Calculated properties

When a single gas-phase pair of neutral B and Mn atoms (lowest-lying electronic state obtained) is calculated with scalar-relativistic r2SCAN, the ΔE from the lowest to the next-lowest electronic configuration found at R = 0.5 Å is 0.64 eV, the ΔE from the lowest to the next-lowest electronic configuration found at R = 0.6 Å is 0.22 eV, the ΔE from the lowest to the next-lowest electronic configuration found at R = 0.7 Å is 0.71 eV, the ΔE from the lowest to the next-lowest electronic configuration found at R = 0.9 Å is 0.04 eV, the ΔE from the lowest to the next-lowest electronic configuration found at R = 1 Å is 0.87 eV and the ΔE from the lowest to the next-lowest electronic configuration found at R = 1.3 Å is 0.61 eV.
We ran scalar-relativistic r2SCAN on an isolated pair of neutral Ni and Kr atoms (lowest electronic state found) and found that its ΔE from the lowest to the next-lowest electronic configuration found at R = 2 Å is 0.08 eV, its ΔE from the lowest to the next-lowest electronic configuration found at R = 2.2 Å is 0.16 eV, its ΔE from the lowest to the next-lowest electronic configuration found at R = 2.4 Å is 0.17 eV, its ΔE from the lowest to the next-lowest electronic configuration found at R = 2.6 Å is 0.14 eV and its ΔE from the lowest to the next-lowest electronic configuration found at R = 2.8 Å is 0.10 eV.
We ran scalar-relativistic r2SCAN on a single gas-phase pair of neutral Sr and Bi atoms (lowest-lying electronic state obtained) and found that its ΔE from the lowest to the next-lowest electronic configuration found at R = 2.8 Å is 0.53 eV.
We ran scalar-relativistic r2SCAN on an isolated pair of neutral Br and Tc atoms (lowest electronic state found) and found that its ΔE from the lowest to the next-lowest electronic configuration found at R = 0.3 Å is 0.35 eV, its ΔE from the lowest to the next-lowest electronic configuration found at R = 0.5 Å is 0.11 eV, its ΔE from the lowest to the next-lowest electronic configuration found at R = 0.6 Å is 0.86 eV, its ΔE from the lowest to the next-lowest electronic configuration found at R = 0.7 Å is 0.84 eV, its ΔE from the lowest to the next-lowest electronic configuration found at R = 0.8 Å is 0.45 eV and its ΔE from the lowest to the next-lowest electronic configuration found at R = 0.9 Å is 0.28 eV.